tetragonal InAlP2 (#115), neutral antisite indium on the aluminum sublattice, 32-atom simulation cell / HSE06 / calculated gap between filled and empty levels 2.164 eV
trigonal Cd3HgSTe3 (#156), phosphorus substituting for tellurium (next to 4 Cd), dopant: P, 8.33% / LDA / calculated gap between filled and empty levels 0.000 eV
trigonal PbSb4Te7 (#164) / rVV10 / calculated gap between filled and empty levels 0.073 eV
AgInFe4O8 (I-4m2), neutral O interstitial, 28-atom cell / PBEsol / calculated gap between filled and empty levels 0.000 eV
Ge3As4 (I-43d) / TASK / calculated gap between filled and empty levels 0.126 eV
tetragonal Cu2HgSnS4 (#121), neutral antisite sulfur on the tin sublattice, 32-atom simulation cell / SCAN / calculated gap between filled and empty levels 0.139 eV
RuTe2 (Pa-3), Bi substituting for Ru, 1 in 8 / r²SCAN / calculated gap between filled and empty levels 0.000 eV
trigonal Al2NP (#156), silicon substituting for phosphorus, dopant: Si, 11.1% / PBEsol / calculated gap between filled and empty levels 0.000 eV
Ge7Si3 (Cm), As substituting for Si (site 1 of 3), 1 in 9 / PBEsol / calculated gap between filled and empty levels 0.000 eV / calculated widest gap near the Fermi level 0.209 eV
tetragonal CuBS2 (#122), neutral antisite boron on the copper sublattice, 32-atom simulation cell / LDA / calculated gap between filled and empty levels 0.000 eV
Sn2PtSSe5 (P3m1), As substituting for S, 1 in 4 / r²SCAN / calculated gap between filled and empty levels 0.000 eV
PbSnSe2 (P1), neutral Se-on-Pb antisite (site 3 of 3), 24-atom cell / HSE06 (remark: doubtful: the step to a band edge, which was taken from another method's bands, may not hold here) / calculated gap between filled and empty levels 0.000 eV
monoclinic In3GaPAs3 (#6) / PBE / calculated gap between filled and empty levels 0.000 eV
monoclinic SnSi2 (#8), carbon substituting for tin (site 1 of 4), dopant: C, 8.33% / PBEsol / calculated gap between filled and empty levels 0.029 eV
W2MoSi6 (C222), neutral W-on-Mo antisite, 36-atom cell / r²SCAN / calculated gap between filled and empty levels 0.000 eV
triclinic Sb4Te5Se (#1), neutral tellurium-site vacancy (site 1 of 5), 30-atom simulation cell / PBE / calculated gap between filled and empty levels 0.182 eV
rhombohedral Co3InSnS2 (#166), bismuth substituting for tin, site fraction 1/4 / LDA (remark: doubtful: the moment doesn't fit the electron count, so bands are partly filled on this k-mesh) / calculated gap between filled and empty levels 0.000 eV
trigonal WMoSTe3 (#156), neutral tungsten-site vacancy, 24-atom simulation cell / LDA / calculated gap between filled and empty levels 0.000 eV
monoclinic In5GaAs6 (#6), selenium substituting for arsenic (site 4 of 6), dopant: Se, 8.33% / PBE / calculated gap between filled and empty levels 0.000 eV
trigonal Cd3ZnSe2Te2 (#156) / PBE / calculated gap between filled and empty levels 0.042 eV
trigonal Mo2Se3Te (#164), antimony substituting for tellurium, site fraction 1/6 / HSE06 (remark: doubtful: the step to a band edge, which was taken from another method's bands, may not hold here) / calculated gap between filled and empty levels 0.000 eV
ZrSnS2Se2, neutral antisite sulfur on the selenium sublattice in a sheet, 36-atom simulation cell / PBE / calculated gap between filled and empty levels 0.086 eV
GeSi3 (R3), Ga substituting for Ge (site 2 of 3), 1 in 6 / PBEsol / calculated gap between filled and empty levels 0.000 eV / calculated widest gap near the Fermi level 0.335 eV
orthorhombic SiSn (#44), (001) biaxial strain, ε∥ = -1.2% / LDA / calculated gap between filled and empty levels 0.033 eV